First-principles data

With r2SCAN meta-GGA, we obtain for Cu2 La1 Si2 in No. 139 a net magnetization of 0.00 μB/atom.
Calculations on CuGa3As2Te2 in P-4m2 with r²SCAN+rVV10 yield a net magnetization of 0.00 μB/atom.
Calculations on Cu1 Nb1 Te2 in No. 11 with r2SCAN meta-GGA yield a net magnetization of 0.00 μB/atom.
Calculations on defect chalcopyrite cobalt thiogallate with r²SCAN+rVV10 yield a net magnetization of 0.00 μB/atom.